tetragonal hafnium germanide Hf2Ge (space group I4/mcm, No. 140), Bi_{Ge} defect, 1 in 8 by r2SCAN+SOC → near-Fermi-level density of states (DOS, window half-width ≈ 0.4 eV) 0.365 states/eV per atom
monoclinic potassium tin hydride KSnH(010) slab (space group P2_1/m, No. 11), 13.7 Å film by sX-LDA → calculated direct gap Eg,dir 0.527 eV
Au2Cu (space group I4/mmm), (001) surface, 11.4 Å film by DFT-LDA (remark: doubtful) → work function φ 5.42 eV
Bi2Sb4SeTe8, neutral Te-on-Bi antisite (next to 2 Se and 4 Te) in a sheet, 30-atom cell, from the pure elements by SG4 (remark: doubtful: it includes the strain energy of another functional's geometry) → ΔEf 1.35 eV
tetragonal copper zinc tin selenide Cu2ZnSnSe4 (space group I-42m, No. 121), Zr_{Cu} defect, 1 in 10 by hybrid DFT (HSE06) → substitution energy 0.39 eV
orthorhombic CuSbSF2 (space group Cmcm, No. 63) by DFT (PBEsol) → average high-frequency dielectric constant 6.299, n∞ (orientational average) 2.510
Mn2CoZn, (110) film, about 8 Å thick, with Mg for the outermost Zn by HSE12s → magnetic moment per atom 2.46 μB per atom
scandium zirconium nitride Sc2ZrN3, (001)-cut slab, about 10 Å thick ({110} on the underlying cubic axes), with In for the outermost Sc by hybrid DFT (HSE06) → near-Fermi-level density of states (DOS, window half-width ≈ 0.2 eV) 0.166 states/eV per atom
rhombohedral InSbSnS (space group R3m, No. 160) by DFT (PBEsol) → bulk modulus K 35 GPa
AgBi3O4Br2 (space group Amm2), (110) surface, 3.9 Å film by DFT (r2SCAN) → E_vac − E_CBM 3.67 eV
hexagonal Sr3NBi(11-20) slab (space group P6_3/mmc, No. 194), 7.2 Å film by HISS+SOC (remark: doubtful: it includes the strain energy of another functional's geometry) → specific surface energy 0.66 J m⁻²
D019 WCo3 (space group P63/mmc), V substituting for Co, 1 in 18 by DFT (PBEsol) (remark: doubtful) → net spin magnetisation per cell 2.122 Bohr magnetons
tetragonal holmium ruthenium silicide HoRu2Si2(100) slab (space group I4/mmm, No. 139), 4.1 Å film by DFT (r2SCAN) → work function φ 4.29 eV
rhombohedral scandium sulfide Sc3S2(11-20) slab (space group R-3m, No. 166), 3.6 Å film by DFT (r2SCAN) → nearest-neighbor distance averaged over all atoms 2.503 angstrom, distance between the top and bottom atomic planes of the slab 2.112 angstrom, shortest interatomic distance 2.485 angstrom
monoclinic wolframite NbScO4, Ta_{Nb} defect, 1 in 4 by r2SCAN+rVV10 (remark: doubtful: it includes the strain energy of another functional's geometry) → substitution energy -0.71 eV
Ba3Cu2O6 (space group I4/mmm), (101) surface, 3.8 Å film by vdW-DF-cx → near-Fermi-level density of states (DOS, window half-width ≈ 0.2 eV) 0.864 states/eV per atom
Sc4NbCo5 (space group P4/mmm) by DFT (r2SCAN) → magnetic moment per atom 0.26 μB per atom
cubic Co7Ni intermetallic (space group Fm-3m, No. 225) by MS0 (remark: doubtful: it includes the strain energy of another functional's geometry) → mixing energy relative to Ni and Co in the Fm-3m structure 3.013 meV per atom
BeZn3Se4 (space group I-42m), Ga substituting for Be, 1 in 4 by MACE-MPA-0 (machine-learned potential) → substitution energy 0.72 eV
monoclinic lanthanum gold sulfide LaAuS2 (space group C2/m, No. 12) by DFT (r2SCAN) → electron effective mass m* 0.45 mₑ
tetragonal NbRh2Zn intermetallic (space group I4/mmm, No. 139) by DFT (PBEsol) → bulk modulus K 232 GPa
triclinic tin titanium oxide SnTiO3 (space group P-1, No. 2), Pb_{Sn} defect, 1 in 6 by PET-OMat-S (machine-learned potential) → substitution energy -0.02 eV
tetragonal Ag2MgGeTe4 (space group I-42m, No. 121), Ge_{Mg} (q = 0) defect, 32-atom cell, from the pure elements by PET-OMat-S+D3(BJ) (machine-learned potential) → ΔEf 1.89 eV
monoclinic ZrPd6Au2 intermetallic (space group C2/m, No. 12), V_{Pd} (q = 0) defect (next to 4 Au, 5 Pd and 3 Zr), 36-atom cell, from the pure elements by PET-MAD-S 1.6 (machine-learned potential) → ΔEf 1.52 eV